Computed values

crystal  symmetry  theory  result
orthorhombic PbGe<sub>2</sub>SeTe<sub>2</sub>  Immm, No. 71  PET-OMat-S (machine-learned potential)  E<sub>f</sub> -0.20 eV atom⁻¹
monoclinic Cu<sub>2</sub>Ga<sub>2</sub>SeTe<sub>3</sub>  Cm, No. 8  DFT-r2SCAN  volume 26.0 Å^3/atom